First-principles data

Calculations on a neutral Pt vacancy in PtHg2GaPb2 in R-3m (24-atom cell, from the pure elements) with PET-OMat-S (machine-learned potential) yield a defect formation enthalpy ΔHf of 0.93 eV.

Calculations on neutral V_Mg (site 3 of 3) in magnesium zinc oxide (MgZnO2) in P3m1 (36-atom cell, chemical potentials of the pure elements) with r²SCAN (remark: doubtful: it includes the strain energy of another functional's geometry) yield a defect formation enthalpy ΔHf of 9.07 eV.

With SevenNet-l3i5 (machine-learned potential), we obtain for neutral Ir_Zr in zirconium tantalum iridium silicide (ZrTaIr2Si2) in Pmn2_1 (24-atom cell, chemical potentials of the pure elements) a defect formation enthalpy ΔHf of 2.06 eV.

Calculations on neutral Li_i in SiO2 in Pna2_1 (24-atom simulation cell, Si-rich chemical potentials) with GGA-PBEsol (remark: doubtful: it includes the strain energy of another functional's geometry) yield a defect formation enthalpy ΔHf of 1.36 eV.

With SevenNet-0 (machine-learned potential), we obtain for a neutral Ta vacancy in TaC in I4/mmm (under -1.6% of biaxial strain in the (001) plane, 32-atom cell, C-rich) a defect formation enthalpy ΔHf of 1.64 eV.

Calculations on neutral V_Ga in CuAu-ordered AlGaAs2 (32-atom cell, chemical potentials of the pure elements) with LDA (remark: doubtful: it includes the strain energy of another functional's geometry) yield a defect formation enthalpy ΔHf of 3.99 eV.

With RPBE, we obtain for neutral V_Ge (next to 2 C and 2 Ge) in Ge3C in P-4m2 (32-atom simulation cell, Ge-rich chemical potentials) (remark: doubtful: it includes the strain energy of another functional's geometry) a defect formation enthalpy ΔHf of 0.48 eV.

With MACE-MPA-0 (machine-learned potential), we obtain for neutral Ti_i in hafnium zirconium titanium oxide (Hf2ZrTiO8) in I-4 (24-atom cell, chemical potentials of the pure elements) a defect formation enthalpy ΔHf of 1.78 eV.

With GGA-PBE, we obtain for a neutral O vacancy (next to 2 Ga) in Sc2InGaO6 in Cm (30-atom cell, from the pure elements) a defect formation enthalpy ΔHf of 4.36 eV.

Calculations on a neutral Ti vacancy in Ba2ZrTiO6 in Pmm2 (40-atom cell, from the pure elements) with GGA-PBEsol yield a defect formation enthalpy ΔHf of 14.89 eV.

With SevenNet-l3i5 (machine-learned potential), we obtain for neutral V_Si (site 3 of 9) in Si9C in R3m (40-atom simulation cell, C-rich chemical potentials) a defect formation enthalpy ΔHf of 2.14 eV.

Calculations on a neutral C vacancy (site 4 of 5) in HfTa3WC5 in Cm (30-atom cell, from the pure elements) with LAK (remark: doubtful: it includes the strain energy of another functional's geometry) yield a defect formation enthalpy ΔHf of -0.56 eV.

Calculations on a neutral Li interstitial in chalcopyrite LiInTe2 in I-42d (32-atom cell, from the pure elements) with vdW-DF-C09 (remark: doubtful: it includes the strain energy of another functional's geometry) yield a defect formation enthalpy ΔHf of -0.29 eV.

With GGA-PBE, we obtain for neutral Ge_C in Si2CGe in R3m (+0.5% biaxial strain in the (0001) plane of the ordered structure, 28-atom supercell, referenced to the pure elements) a defect formation enthalpy ΔHf of -0.70 eV.

Calculations on neutral V_Pt in PtSTe in P3m1 (27-atom cell, chemical potentials of the pure elements) with optB88-vdW (remark: doubtful: it includes the strain energy of another functional's geometry) yield a defect formation enthalpy ΔHf of 1.58 eV.

Calculations on a neutral F interstitial in SnGe2 in P3m1 (24-atom cell, Ge-rich) with TPSS (remark: doubtful: it includes the strain energy of another functional's geometry) yield a defect formation enthalpy ΔHf of -2.11 eV.

Calculations on neutral V_Br (site 1 of 3) in a sheet of In2Bi2As3Br3 (20-atom cell, chemical potentials of the pure elements) with MACE-MPA-0 (machine-learned potential) (remark: doubtful: it includes the strain energy of another functional's geometry) yield a defect formation enthalpy ΔHf of 1.74 eV.

With PET-MAD-S 1.6 (machine-learned potential), we obtain for neutral V_W in TaWS3Se in P3m1 (24-atom cell, chemical potentials of the pure elements) (remark: doubtful: it includes the strain energy of another functional's geometry) a defect formation enthalpy ΔHf of 4.66 eV.

Calculations on neutral V_Ti in zirconium titanium silicide (ZrTiSi2) in Pmc2_1 (32-atom cell, chemical potentials of the pure elements) with GGA-PBEsol yield a defect formation enthalpy ΔHf of 3.62 eV.

Calculations on neutral S_Te in Al4TeSeS2 in P3m1 (72-atom cell, chemical potentials of the pure elements) with r2SCAN+rVV10 (remark: doubtful: it includes the strain energy of another functional's geometry) yield a defect formation enthalpy ΔHf of -1.89 eV.

With BLYP, we obtain for neutral V_Pt (5-fold site) in yttrium platinum silicide (YPt2Si2) in P4/nmm (30-atom cell, chemical potentials of the pure elements) (remark: doubtful: it includes the strain energy of another functional's geometry) a defect formation enthalpy ΔHf of 1.71 eV.

With PBE+D3(BJ), we obtain for a neutral I interstitial in CsCl-type CsI in Pm-3m (32-atom cell, Cs-rich) (remark: doubtful: it includes the strain energy of another functional's geometry) a defect formation enthalpy ΔHf of 4.39 eV.

Calculations on neutral V_O (next to 2 Ti) in barium titanium oxide (BaTiO3) in Pm (30-atom cell, chemical potentials of the pure elements) with MACE-MPA-0 (machine-learned potential) yield a defect formation enthalpy ΔHf of 5.04 eV.

Calculations on neutral V_N (next to 3 Ge and 1 Sn) in SnGe2N4 in Imma (28-atom cell, chemical potentials of the pure elements) with LDA (remark: doubtful: it includes the strain energy of another functional's geometry) yield a defect formation enthalpy ΔHf of 2.07 eV.